tetragonal Sn₂CaSb [#123], neutral Sn vacancy, 32-atom cell by hybrid DFT (HSE06) => density of states N(E) averaged over approximately EF ± 0.4 eV 0.436 states/eV per atom
Ta4CoAl [P4/mcc], neutral O interstitial, 24-atom cell, from the pure elements by optPBE-vdW (remark: doubtful: it includes the strain energy of another functional's geometry) => E_f -2.6 eV
hexagonal Al₃Pd₂Sc₃Si [#189] by DFT (r2SCAN) => mean atomic volume 18 Å3/atom
triclinic Al₄Ru₅Ta [#2], neutral Al vacancy (site 1 of 2), 30-atom cell by HSEsol => density of states N(E) averaged over approximately EF ± 0.4 eV 0.527 states/eV per atom
rhombohedral Zn₄RbP₃ [#166], neutral O in an interstitial position, 32-atom cell, from the pure elements by MACE-MPA-0 (machine-learned potential) => E_f -2.4 eV
(1 0 0) tetragonal AuHfN surface [#139], 5.8 Å film by optB88-vdW (remark: doubtful) => vacuum work function 3.9 eV
Cu2CrSe4 [I-42m], sheet, 1 layer by rVV10 => ionisation energy 5.0 eV
SrCaZn2Sn2 [P3m1], Sc substituting for Sr, 1 in 4 by rev-vdW-DF2 (remark: doubtful: it includes the strain energy of another functional's geometry) => substitution energy E_sub 0.9 eV
monoclinic MoNbS₃Se [#6], two-dimensional (2D) nanosheet, 1 layer by DFT (LDA) (remark: doubtful) => vacuum work function 6.0 eV
IrCoCuSi [F-43m], Au substituting for Cu, 1 in 8 by DFT (r2SCAN) => substitution energy E_sub 2.1 eV
Ba2PbB6O12 [R-3] by hybrid DFT (HSE06) => calculated largest eigenvalue gap in the neighborhood of the Fermi level 5.359 eV, calculated occupied-unoccupied gap 5.359 eV
In₂Pd₇Ba₃, (100) surface slab, about 14 Å thick (on the ordered crystal's own axes), with Ga for the outermost In by DFT (PBEsol) (remark: doubtful: a label or description may not fit the structure that was computed) => density of states N(E) averaged over approximately EF ± 0.2 eV 0.455 states/eV per atom